Simulation summary

| Crystal | Space group | System | Theory | Remark | Result |
|---|---|---|---|---|---|
| MgAl2O4 spinel | Fd-3m | Sr on Al's site | DD-RSH-CAM | this charge state isn't settled | distance from the Sr atom to its nearest neighbour, O (charge +3) 2.20 Å; displacement of the Sr atom from the lattice site (charge +3) 0.31 Å |
| orthorhombic perovskite PbZrO3 | No. 55 | Sr dopant on a Zr site (Sr_{Zr}) | DD-RSH-CAM | - | distance from the Sr atom to its nearest neighbour, O (charge 0) 2.35 Å; displacement of the Sr atom from the lattice site (charge 0) 0.26 Å; distance from the Sr atom to its nearest neighbour, O (charge -2) 2.30 Å; displacement of the Sr atom from the lattice site (charge -2) 0.18 Å |
| ZrSiO4 | I41/amd | Sr on Zr's site | r²SCAN | - | distance from the Sr atom to its nearest neighbour, O (charge 0) 2.25 Å; displacement of the Sr atom from the lattice site (charge 0) 0.20 Å; distance from the Sr atom to its nearest neighbour, O (charge -1) 2.26 Å; displacement of the Sr atom from the lattice site (charge -1) 0.07 Å |
| rhombohedral LaAlO3 | No. 167 | Sr dopant on a La site (Sr_{La}) | r²SCAN | - | distance from the Sr atom to its nearest neighbour, O (charge 0) 2.58 Å; displacement of the Sr atom from the lattice site (charge 0) 0.06 Å; distance from the Sr atom to its nearest neighbour, O (charge -1) 2.58 Å; displacement of the Sr atom from the lattice site (charge -1) 0.00 Å |
| tetragonal PbTiO3 | - | Sr dopant on a Ti site (Sr_{Ti}) | HSE | - | distance from the Sr atom to its nearest neighbour, O (charge 0) 2.32 Å; displacement of the Sr atom from the lattice site (charge 0) 0.21 Å; distance from the Sr atom to its nearest neighbour, O (charge -2) 2.28 Å; displacement of the Sr atom from the lattice site (charge -2) 0.22 Å |